When Lu2 S2 Te1 in Immm is calculated with rev-vdW-DF2, the hole mass (harmonic mean over directions) is 0.300 m_e.
When the calcium magnesium telluride Ca$_2$MgTe$_3$ in Immm is calculated with r²SCAN, the hole mass (harmonic mean over directions) is 0.388 m_e and the median energy of the optical transitions is 5.182 eV.
When the cesium lithium iron chloride Cs$_2$LiFeCl$_6$ in Fm-3m is calculated with PBEsol (remark: not the ground state; doubtful), the hole mass (harmonic mean over directions) is 1.069 m_e.
We ran PBEsol on Al5 Sb3 Se3 in Pmm2 and found that its hole mass (harmonic mean over directions) is 0.261 m_e.
When the potassium gold bromide K$_2$AuBr$_5$ in I4mm is calculated with HSE06, the hole mass (harmonic mean over directions) is 0.459 m_e.
We ran HSE06 on IrGeSe in P21 (remark: doubtful) and found that its hole mass (harmonic mean over directions) is 0.509 m_e.
We ran PBEsol on Br2 C1 N2 Pb2 in C2/m and found that its hole mass (harmonic mean over directions) is 0.622 m_e, its shear modulus (Hill average) is 14.05 GPa, its Young's modulus (Hill average) is 37.37 GPa, its highest zone-centre vibration of the computed cell is 1969 cm⁻¹, its Poisson's ratio (Hill average) is 0.330 and its longitudinal speed of sound in a polycrystal is 2.925 km/s.
We ran MGGAC on Cd1 S1 Se4 Te1 Zn5 in P3 and found that its hole mass (harmonic mean over directions) is 0.408 m_e.
We ran v2-sregTM on a two-dimensional structure of Ag1 B1 Se2 in P-1 (1 layer) and found that its hole mass (harmonic mean over directions) is 1.903 m_e.
We ran HISS on the rubidium nickel bromide Rb$_2$NiBr$_5$ in I4mm (remark: doubtful) and found that its hole mass (harmonic mean over directions) is 0.909 m_e.
We ran r²SCAN on RbKZn2P2 in P-3m1 and found that its hole mass (harmonic mean over directions) is 0.220 m_e.
We ran GLLB-SC on K2TaNbO6 in Imm2 (remark: doubtful) and found that its hole mass (harmonic mean over directions) is 1.829 m_e.
When MgTa2O6 in C2/m is calculated with rSCAN (remark: doubtful), the hole mass (harmonic mean over directions) is 2.811 m_e.
When the strontium calcium magnesium chloride Sr$_2$CaMgCl$_8$ in Immm is calculated with PBEsol, the hole mass (harmonic mean over directions) is 2.234 m_e, the highest zone-centre vibration of the computed cell is 266.5 cm⁻¹ and the energy of mixing from SrCaCl4 and SrMgCl4 in the Cmmm structure is 1.681 meV/atom.
We ran r²SCAN on Ge3 O18 Pb2 Si5 in Pm (remark: doubtful) and found that its hole mass (harmonic mean over directions) is 2.861 m_e.
We ran r²SCAN+D3(BJ) on As4Se3SBr4 in Cm and found that its hole mass (harmonic mean over directions) is 1.131 m_e and its energy of mixing from AsSBr and AsSeBr in the P21/m structure is 1.366 meV/atom.
When La1 Na2 S1 Sb1 Te3 in Pm is calculated with r²SCAN+D3(BJ)-ATM, the hole mass (harmonic mean over directions) is 0.480 m_e.
We ran PBEsol on the cesium ytterbium bromide Cs$_2$YbBr$_4$ in I4/mmm and found that its hole mass (harmonic mean over directions) is 2.189 m_e, its shear modulus (Hill average) is 7.70 GPa, its Young's modulus (Hill average) is 20.17 GPa, its elastic constant C11 is 42.97 GPa, its elastic constant C12 is 4.75 GPa and its elastic constant C13 is 7.70 GPa.
When Mg2ZnCdS4 in Cm is calculated with r²SCAN, the hole mass (harmonic mean over directions) is 0.621 m_e.
We ran rev-vdW-DF2 on Ca4SO3Cl4 in C2 (remark: doubtful) and found that its hole mass (harmonic mean over directions) is 2.720 m_e.
We ran rVV10 on a two-dimensional structure of As2 Ge1 Te4 in R-3m (2 layers) and found that its hole mass (harmonic mean over directions) is 0.237 m_e.
We ran PBEsol on F4 Fr5 H1 in I4/m and found that its hole mass (harmonic mean over directions) is 1.270 m_e, its shear modulus (Hill average) is 9.53 GPa, its Young's modulus (Hill average) is 24.77 GPa, its elastic constant C11 is 38.27 GPa and its elastic constant C12 is 13.57 GPa.
When Sr2AuN in R3m is calculated with r²SCAN, the hole mass (harmonic mean over directions) is 2.957 m_e.
We ran SCAN on Ge1 S2 Se2 Sn1 in P1 (remark: doubtful) and found that its hole mass (harmonic mean over directions) is 0.592 m_e.